Crystal  Case  Functional  Remark  Ge 3d5/2 core-level shift with respect to Ge bound to 4 Cl atoms in gaseous GeCl₄ [eV]
pristine (-111) facet of m-HfO₂  Ge atom (in Cl3Ge; bonded to 3 Cl, and to O of the surface) of reacted GeCl4 (split into Cl3Ge (on Hf and O) and Cl (on Hf)), adsorption density 0.76 nm⁻²  HSE06 ΔSCF on r²SCAN+rVV10 geometries  not checked against measurements; a 3p hole stands in for the 3d one; other products may be lower; less sure, as electrons probably drifted into a level that the hole pulls down  -1.09